Simulation summary

## HfCu6Ga6 (space group Immm)
r²SCAN results
states at the Fermi level: 0.21 per eV per atom

## Rb2B12H12 (space group Fm-3)
r²SCAN results
bulk over shear modulus: 1.98
longitudinal sound speed: 3.52 km/s
transverse sound speed: 1.93 km/s
mean sound speed: 2.16 km/s
Debye temperature: 278 K
minimum lattice thermal conductivity: 0.77 W/(m K)